{"formula": "α-quartz SiO₂(0001) with a geminal silanol density of 9.7 nm⁻²", "case": "etch step (*O)SiF3 + PF3(g) → *OPF2 + SiF4(g) (PF3 breaking the last Si-O back bond; once the site has reacted with 1 HF), lateral cell size: 1.44 nm²", "xc": "RPBE//r²SCAN+rVV10", "remark": "r2SCAN+rVV10 missed its lab check on barriers", "activation barrier relative to the adsorbed reactants [eV]": 3.48, "transition-state energy minus the sum of the isolated reactant energies [eV]": 3.66, "E(TS) − E(adsorbed products) [eV]": 3.47, "effective barrier (largest energy rise from an earlier to a later state along the pathway, including desorption) [eV]": 3.66}
{"formula": "dimerized Ge(100)-(2×1) with one OH at the same end of every dimer in the row and one H at the opposite end", "case": "etch step (*Ge)2(*GeH)Ge(OH) + HF(g) + HF(g) → (*Ge)(*GeH)GeF(OH) + *GeH + HF(g) (HF breaking the Ge-Ge back bond, with a second HF as the proton's relay), at the Ge (initially O 1.80 Å, Ge 2.44/2.45/2.52 Å) where the 2.44 Å bond breaks, 1.28 nm² cell area", "xc": "HSE06-D3(BJ)//r²SCAN+rVV10", "remark": "r2SCAN+rVV10 missed its lab check on barriers; the relay never takes the proton", "activation barrier relative to the adsorbed reactants [eV]": 2.15, "transition-state energy minus the sum of the isolated reactant energies [eV]": 0.60, "E(TS) − E(adsorbed products) [eV]": 1.04}
{"formula": "Si(110), with one H on each top Si atom", "case": "etch step (*Si)(*SiH)2SiI + I(g) → (*SiH)2SiI2 + *Si• (I• breaking the Si-Si back bond), 1.25 nm² cell", "xc": "HSE06-D3(BJ)//r²SCAN+rVV10 with a CCSD(T) cluster correction", "remark": "this method missed its lab check on barriers; semilocal DFT tends to lower or remove radicals' barriers", "activation barrier relative to the adsorbed state [eV]": 0.83, "reverse barrier [eV]": 0.72}